{"compound": "B1-SrO/B1-BaO (111) superlattice", "system": "alternating 2 and 1 cation planes, zero stress", "method": "DFT (LDA)", "remark": "not checked against measurements", "energy relative to 0.667 rock-salt SrO + 0.333 rock-salt BaO [meV per formula unit]": 37.0}